DFT results

The removal of one surface atom as HfBr4(g) on initially bare monoclinic HfO2(-111), after replacing 3.1 O per nm² by 2 Br each (1.31 nm² cell) was studied in HSE06//r2SCAN+rVV10 (remark: not checked against measurements; an upper bound), where its lowest removal energy found among the sites, with any ligands supplied by the surface equals 4.22 eV.